Computed values

OsGa2(011) surface [No. 70] | r2SCAN+rVV10 | surface energy 2.16 J m⁻²
V48Ga15BC15N(001) surface [No. 1] | r²SCAN | surface energy 2.56 J m⁻²
Y2Mg2Si2Te(01-18) surface [No. 166] | r2SCAN+rVV10 | surface energy 0.91 J m⁻²
In4GeS4(111) surface [No. 205] | r²SCAN | surface energy 0.56 J m⁻²
L11 NiCu(02-21) surface | r²SCAN | surface energy 2.11 J m⁻²
Fe4Co3(10-11) surface [No. 166] | r²SCAN | surface energy 2.76 J m⁻²
Ca6Sc15Th2HfO32 [Pm], (201) surface | r²SCAN | surface energy 1.17 J m⁻²
Ba2PdH4(001) surface [No. 62] | r2SCAN+rVV10 | surface energy 0.65 J m⁻²